1. rock-salt TiC in Fm-3m: BEEF-vdW, with its ensemble's spread ΔHf -0.81 eV/atom [experimental value: formation enthalpy -184.1 kJ/mol (298.15 K, oxygen bomb calorimetry)]
2. 1T-CrTe₂: revTPSS local spin moment on Cr 2.68 μ_B
3. WTe₂ in Pmn2₁, #31: PBE+D3 net spin moment 0.00 μ_B/atom
4. B2 IrAl in Pm3̄m, #221: vdW-DF3-opt2 unit-cell parameter a 3.001 Å [experimental value: a = 2.987 Å (B2, Ir-rich, nominal 49 at.% Al, powder metallurgy alloy, XRD)]